[r²SCAN] Ca₉CdO₁₀ (C2/m): volume = 13.7 Å³/atom
[r²SCAN] In4GeS8 (F-43m): volume = 22.9 Å³/atom
[r²SCAN] B₂Ca₃N₄ (Cmce): volume = 14.4 Å³/atom
[r2SCAN+rVV10] Bi₃LaNiSSrY₂ (R3m): volume = 28.6 Å³/atom